EAM (force field) gives Ta2Ag9Ni (space group P4/mmm, No. 123) a lowest optical phonon frequency at Γ (imaginary shown as negative) of 53.24 cm⁻¹.

MACE-MPA-0 (machine-learned potential) predicts that Ce2SeH4 (space group R-3m, No. 166) has a lowest optical phonon frequency at Γ (imaginary shown as negative) of 84.05 cm⁻¹.

GGA-PBEsol predicts that Au6InSb (space group I4/mmm, No. 139) has a lowest optical phonon frequency at Γ (imaginary shown as negative) of 27.70 cm⁻¹.

SevenNet-0 (machine-learned potential) predicts that AuAgCl5 (space group C2/m, No. 12) (remark: doubtful: it relaxed to a cell whose proportions differ from the given one's by over 8%) has a lowest optical phonon frequency at Γ (imaginary shown as negative) of 30.80 cm⁻¹.

PET-MAD-S 1.6 (machine-learned potential) predicts that Sc2AgCu2 (space group I4/mmm, No. 139) has a lowest optical phonon frequency at Γ (imaginary shown as negative) of 105.5 cm⁻¹.

GGA-PBEsol gives Co2Pt3Ni2 (space group I4mm) a lowest optical phonon frequency at Γ (imaginary shown as negative) of 65.78 cm⁻¹.

PET-OMat-S (machine-learned potential) gives ZrNi2Zn3 (space group P6/mmm, No. 191) a lowest optical phonon frequency at Γ (imaginary shown as negative) of 43.58 cm⁻¹.

r²SCAN gives RbNiO6I (space group P312) a lowest optical phonon frequency at Γ (imaginary shown as negative) of 71.00 cm⁻¹.